First-principles data

With r²SCAN, we obtain for EuO12P4Rb (P21/c) a bulk elastic modulus of 58 GPa.

Calculations on CuIrS2 (C2/m) with HSE yield a theoretical Eg^dir of 1.75 eV, a theoretical electronic band gap Eg with SOC included of 1.35 eV and a theoretical minimum direct band gap with spin-orbit coupling of 1.77 eV.

With r²SCAN, we obtain for Ga3Ir2Ru (Cmmm) a bulk elastic modulus of 243 GPa.

Calculations on CuMgP (P-62m) with r²SCAN yield an interband imaginary permittivity ε″ at 3 eV of 23 and an interband imaginary permittivity ε″ at 5 eV of 11.

With r²SCAN, we obtain for In2RhY6 (P-62m) a C11 of 87.8 GPa, a C12 of 41.5 GPa, a C13 of 44.6 GPa, a C33 of 84.7 GPa and a C44 of 31.4 GPa.

Calculations on BiLa2Rb3Te6 (C2/m) with r²SCAN+rVV10 yield an electric field gradient Vzz at La of 2.51 ×10²¹ V/m², a η of the EFG at La of 0.00, a magnitude of the La quadrupole coupling constant of 12.5 MHz, a highest nuclear quadrupole resonance frequency of lanthanum of 2.68 MHz, an electric field gradient Vzz at Bi of -8.17 ×10²¹ V/m² and a η of the EFG at Bi of 0.00.

Calculations on MgS5Sc4 (I4/m) with r²SCAN yield an electron occupation of the 3d subshell per scandium atom of 2.0, an electron occupation of the 3p subshell per sulfur atom of 4.9 and a DOS-weighted average of E − EF over occupied S 3p states of -5.64 eV.

With r²SCAN+rVV10, we obtain for Ba2Bi4Mg2Y (C2/m) an atomic volume of 33.6 Å3/atom.

Calculations on I4PuSc (P2/m) with r²SCAN+rVV10 yield an intraband plasma frequency of 0.62 eV, a Fermi-surface rms average of vF of 1.50 ×10⁵ m/s, a resistivity–mean free path product (ρλ) of 210 ×10⁻¹⁶ Ω m², a lowest Drude plasma frequency of 0.04 eV, a maximum plasma frequency of 0.84 eV and a ρλ along the most favorable axis of 119 ×10⁻¹⁶ Ω m².

Calculations on CuGd3GeS7 (P63) with r²SCAN yield an average Bader charge of Gd of 1.95 e, an average Bader charge of Cu of 0.39 e, an average Bader charge of Ge of 1.44 e and an average Bader charge of S of -1.10 e.

Calculations on spinel mercury chromite with r²SCAN+U yield an energy above hull (E_hull) of 9 meV per atom, a mass per unit volume of 7.44 g/cm³ and a formation energy with SOC of -1.825 eV per atom. In experiments on it, the density is 7540 kg/m³ (cubic F).

With r²SCAN+U, we obtain for Ga2MnO8Sb (Cmmm) a bulk elastic modulus of 209 GPa.